Computed values

formula & system & theory & result \\
\hline
monoclinic (P21/c) ZrO2 with Nd on 12.5% of the cation sites and compensating vacancies on 3.12% of the O sites & stress-free, one quasi-random Zr28Nd4O62 cell & r2SCAN+rVV10 & mean Nd charge state from Bader partitioning, positive for electron loss 2.21 e; mean Zr charge state from Bader partitioning, positive for electron loss 2.67 e; mean O charge state from Bader partitioning, positive for electron loss -1.35 e \\
Nd-doped Pbcn HfO2 (6.25 cat.% Nd) with compensating O vacancies on 1.56% of O sites & 0 GPa, Hf30Nd2O63 quasirandom supercell, single configuration & r2SCAN+rVV10 & mean Nd charge state from Bader partitioning, positive for electron loss 2.22 e; mean Hf charge state from Bader partitioning, positive for electron loss 2.73 e; mean O charge state from Bader partitioning, positive for electron loss -1.37 e \\